Computed values

According to PBEsol, a neutral Br vacancy in K4H2ClBr in P2/m (32-atom cell) has a total spin moment m_s of the cell of 1 μB and a largest on-site spin moment of 0.020 μB.
According to r2SCAN, the NiCoRu₂(112̄0) surface in R3̄m (7.8 Å thick film) (remark: doubtful) has a work function of 4.32 eV.
According to rVV10, substitutional Pd (Pd_{V}) in body-centered cubic V (sublattice concentration 1/32) (remark: doubtful: it includes the strain energy of another functional's geometry) has an energy of substitution of -0.73 eV.
At the r2SCAN+D3(BJ) level, the Zr₃O₂(101̄1) surface in R3̄c (11.5 Å thick film) shows a work function of 2.92 eV.
According to r2SCAN+SOC, the Ga₂InTe₄(101) surface in I4̄2m (16.3 Å thick film) (remark: doubtful: it includes the strain energy of another functional's geometry) has a specific surface energy of 0.23 J/m2.
According to HSE06, the Pd₂ZrMg(110) surface in P4/mmm (9.1 Å thick film) has a calculated E_g of 0.00 eV.
According to HISS, a film, in (101̄0) orientation, of GaLa₆Sb₂ (thickness t ≈ 15 Å (ordered-cell indices), Y substitution at the outermost La sites) has a work function of 3.03 eV.
According to PBEsol, Si at the Al position (Si_{Al}) (next to 8 Al and 2 Ga) in GaAl in Amm2 (sublattice concentration 1/15) has a density of states within about 0.4 eV of the Fermi energy of 0.387 states/eV per atom.
According to PBEsol, AlGa₂Ca₄ in R3̄m has a formation energy of -0.30 eV/atom.
At the r2SCAN level, Sc₈Si₄TeSe₃ in R3̄m shows a theoretical density of 4.075 g/cm³, an average nearest-neighbour interatomic distance of 2.722 Å, a lattice constant a of 7.780 Å, a length of lattice vector c of 19.51 Å, an average distance from Te to its 6 nearest neighbors of 2.891 Å and an average distance from Se to its 6 nearest neighbors of 2.833 Å.
According to PET-OMat-S (machine-learned potential), LaY6LuSi8 in Cm has a v_t (polycrystal) of 3.391 km s⁻¹ and a Debye temperature Θ_D from the average sound velocity of 398.0 K.
According to r2SCAN+D3(BJ)-ATM, a neutral Ca-on-Sb antisite (Ca_{Sb}) in Bi₂Ca₃Sb in P3̄1m (36-atom supercell, elemental reference states) (remark: doubtful) has an E_f of 0.70 eV.